DFT results

1. orthorhombic Ba<sub>3</sub>Zn<sub>2</sub>In<sub>3</sub> in Cmcm: r2SCAN C44 12.1 GPa, C55 25.1 GPa, C66 11.8 GPa